{"compound": "SrPdAuSi2", "space_group": "I-4m2", "system": "+2.4% uniaxial strain along [110]", "method": "r2SCAN+SOC", "calculated band gap [eV]": 0.00}
{"compound": "C", "space_group": "Fd-3m", "system": "-1% uniaxial strain along [110]", "method": "PBEsol", "calculated band gap [eV]": 3.94, "observed": "unstrained C (diamond, Fd-3m): band gap 5.5 eV (bulk)"}
{"compound": "ZrMoS4", "space_group": "R3m", "method": "GFN1-xTB (tight binding)", "remark": "doubtful: it relaxed to a cell whose proportions differ from the given one's by over 8%", "V/N [Å3/atom]": 19.3}
{"compound": "KAgC2", "space_group": "P4/mmm", "method": "HSE06", "calculated band gap [eV]": 3.35}
{"compound": "MnNiGa", "space_group": "I4mm", "method": "PBEsol", "volumetric mass density [g/cm3]": 8.552, "average nearest-neighbor distance ⟨dNN⟩ [Å]": 2.486, "cell parameter a [Å]": 2.688, "c-axis lattice parameter [Å]": 9.857, "average of the 14 shortest interatomic distances from the Ni site [Å]": 2.665}
{"compound": "ordered PbS0.2Te0.8", "space_group": "C2/m", "method": "optPBE-vdW", "remark": "doubtful", "harmonic mean of the directional hole effective masses [m_e]": 0.149}
{"compound": "ordered Mg0.5Zn0.5Hf2", "space_group": "P4/mmm", "method": "HSE06", "V/N [Å3/atom]": 21.3}
{"compound": "ordered Si0.5Ge0.5SSe", "space_group": "P-3m1", "method": "r2SCAN+rVV10", "elastic stiffness c33 [GPa]": 31.79, "elastic stiffness c44 [GPa]": 8.51, "ν_VRH": 0.264}
{"compound": "Sr2IrRhN2", "space_group": "Pmmm", "method": "SCAN+rVV10", "formation energy from the elements [eV atom⁻¹]": -0.70}
{"compound": "LiSiNO", "space_group": "R3m", "method": "PBEsol", "V/N [Å3/atom]": 9.5}
{"compound": "Cs2K2ZnP2", "space_group": "R-3m", "system": "+0.75% biaxial strain in the (11-20) plane", "method": "r²SCAN", "E(ε) − E(0) [meV/atom]": 0.422, "average in-plane stress (tensile positive) [GPa]": 0.230}
{"compound": "ordered AgAlSe1.5Te0.5", "space_group": "C2", "method": "PBEsol", "harmonic mean of the directional hole effective masses [m_e]": 0.283, "Hill-averaged shear modulus GH [GPa]": 17.85, "polycrystalline Young's modulus (Hill) [GPa]": 48.56, "ν_VRH": 0.360, "polycrystalline longitudinal sound velocity [km/s]": 3.971}
{"compound": "Zn6S2Te3Se", "space_group": "Cm", "method": "r²SCAN", "harmonic mean of the directional hole effective masses [m_e]": 0.281, "Hill-averaged shear modulus GH [GPa]": 28.07, "polycrystalline Young's modulus (Hill) [GPa]": 72.61, "ν_VRH": 0.293, "polycrystalline longitudinal sound velocity [km/s]": 4.304}
{"compound": "TiSnTe4", "space_group": "P3m1", "method": "LDA", "electronic DOS in a window of about ±0.2 eV centered on the Fermi energy [states/eV per atom]": 0.604}
{"compound": "Zn2HgSe2Te", "space_group": "Cm", "system": "+0.75% shear strain between [100] and [010]", "method": "HSE06", "calculated smallest direct gap [eV]": 0.307, "E(ε) − E(0) [meV/atom]": 0.199, "σ_shear [GPa]": 0.260}
{"compound": "In4AlAs5", "space_group": "R3m", "method": "HISS", "average electron effective mass [m_e]": 0.06}
{"compound": "In6PAs3Sb2", "space_group": "P-4m2", "method": "PET-OMat-S (machine-learned potential)", "bulk modulus B0 [GPa]": 44}
{"compound": "Li2Cu2TiS4", "space_group": "I-42m", "method": "GW (G0W0@r2SCAN)", "calculated smallest direct gap [eV]": 2.981}
{"compound": "Sr2CoIrIn4", "space_group": "Amm2", "method": "PBEsol", "electronic DOS in a window of about ±0.2 eV centered on the Fermi energy [states/eV per atom]": 0.681}
{"compound": "BaSrCdP2", "space_group": "Cmc21", "system": "on the lattice of BaSrZnP2", "method": "HSE06", "remark": "without LO-TO splitting", "highest-frequency Γ mode without LO–TO splitting [1/cm]": 284}
{"compound": "SrCu2SiAs", "space_group": "I4mm", "method": "HSE12s", "electronic DOS in a window of about ±0.2 eV centered on the Fermi energy [states/eV per atom]": 0.188}
{"compound": "Ba3CaFe2Se9", "space_group": "P3m1", "method": "r²SCAN", "remark": "not the ground state", "formation energy from the elements [eV atom⁻¹]": -1.20}
{"compound": "Ta2V3", "space_group": "Fmmm", "system": "at 4 GPa", "method": "SevenNet-0 (machine-learned potential)", "lowest zone-centre optic mode frequency (negative when imaginary) [1/cm]": 47.58}
{"compound": "Mg6In2N", "space_group": "Fm-3m", "method": "PBEsol", "bulk modulus B0 [GPa]": 53}